Calculated properties

Calculations on a tetragonal PdTi2Si2(100) slab (space group P4/mbm) (slab thickness = 6.2 Å) with DFT (r2SCAN) yield a surface energy of 2.12 J/m2.

Calculations on the neutral Ti_i defect in rhombohedral Sn3TiS8 (space group R-3m) (24-atom supercell) with DFT (r2SCAN) (remark: doubtful: the moment doesn't fit the electron count, so bands are partly filled on this k-mesh) yield a net spin moment of the cell of 0.506 μB and a largest spin moment on one atom of 0.338 μB.

With SevenNet-l3i5 (machine-learned potential), we obtain for orthorhombic InMg5 (space group Amm2) a volume of 23.1 Å³/atom.

Calculations on orthorhombic Ga5AgCa6 (space group Cmmm) with DFT (r2SCAN) (remark: doubtful: it includes the strain energy of another functional's geometry) yield a formation energy of -0.44 eV/atom.

With DFT (PBEsol), we obtain for the (001) surface of Ca4IrZn (space group C2/c) (11.0 Å film) a work function of 2.89 eV.

With DFT (PBEsol), we obtain for the Ge_Co defect in Heusler SnCo2Mn (Ge doping level: 25%) (remark: doubtful: the cells may differ in a second way, such as a distortion that only some of them made, so their differences needn't come from the stated change) a mean distance from the doped site to its 8 nearest neighbours of 2.720 Å and a change in volume per atom of 7.803 %.

With DFT (r2SCAN), we obtain for Ag substituting for Pb (site 5 of 6) in Pb6S2Se3Te (space group Pm) (1 in 12) a substitution energy of 1.73 eV.

With DFT (r2SCAN), we obtain for a cubic RuCs2Cl6(110) slab (space group Fm-3m) (slab thickness = 14.3 Å) a net magnetic moment of 0.22 μB/atom.

Calculations on the neutral Vac_Sc defect in B2 PdSc (32-atom supercell) with DFT (r2SCAN) yield a density of states within about 0.4 eV of the Fermi level of 0.613 states/eV per atom.

With DFT (PBEsol), we obtain for EuPd3 (space group Pm-3m) a calculated band gap of 0.00 eV.

With PBEsol+D3, we obtain for a monoclinic ordered Bi2S2.5Se0.5(010) slab (space group C2/m) (slab thickness = 8.1 Å) a calculated smallest direct gap of 0.732 eV.

Calculations on NbIrCuAl (space group F-43m) with PBE0 yield a calculated widest gap near the Fermi level of 1.202 eV and a calculated gap between filled and empty levels of 1.202 eV.